GGA-PBEsol predicts that ZrMnPt2 (Pmmm) (remark: not the ground state) has a formation energy of -0.71 eV atom⁻¹.
HSE06 hybrid DFT gives Rh2Pt7 (P-31m) a computed band gap of 0.00 eV.